{"compound": "orthorhombic NbPtSi", "space_group": "Pnma", "method": "PET-OMat-S (machine-learned potential)", "formation energy [eV/atom]": -0.83}
{"compound": "orthorhombic Cr10SnGe", "space_group": "Cmmm", "system": "periodic 1/1 multilayer", "method": "DFT-r2SCAN", "formation energy [eV/atom]": 0.32}
{"compound": "tetragonal V2MnAl", "space_group": "P42/mmc", "method": "DFT-PBEsol", "formation energy [eV/atom]": -0.23}
{"compound": "tetragonal Na2Sr2ZnHgBi2", "space_group": "P-4m2", "system": "periodic 1/1 multilayer", "method": "DFT-HSE06", "formation energy [eV/atom]": -0.56}
{"compound": "monoclinic Na4SiGeO6", "space_group": "Cm", "system": "periodic 2/2 multilayer", "method": "DFT (LDA)", "formation energy [eV/atom]": -2.34}
{"compound": "Ta3Al", "space_group": "Cmcm", "method": "SCAN+rVV10", "remark": "doubtful: it includes the strain energy of another functional's geometry", "formation energy [eV/atom]": -0.16, "experimental value": "Ta3Al (phase not stated): formation enthalpy -37.2 kJ/mol (298 K, Knudsen effusion mass spectrometry)"}
{"compound": "hexagonal WAl5", "space_group": "P6322", "method": "DFT-PBEsol", "formation energy [eV/atom]": -0.16}
{"compound": "Hf2OsAl3", "space_group": "P63/mmc", "method": "PET-OMAD-S (machine-learned potential)", "formation energy [eV/atom]": -0.57}
{"compound": "tetragonal ScPtPdZn", "space_group": "I-4m2", "method": "DFT-r2SCAN", "formation energy [eV/atom]": -0.95}
{"compound": "tetragonal Nb2NiRu", "space_group": "P4/mmm", "system": "periodic 1/1 multilayer", "method": "DFT-r2SCAN", "formation energy [eV/atom]": -0.18}
{"compound": "tetragonal LaAg2Pb2", "space_group": "I4/mmm", "method": "MS-PBEl", "remark": "doubtful: it includes the strain energy of another functional's geometry", "formation energy [eV/atom]": -0.30}
{"compound": "YBiO4", "space_group": "C2/c", "method": "DFT-PBEsol", "formation energy [eV/atom]": -2.09}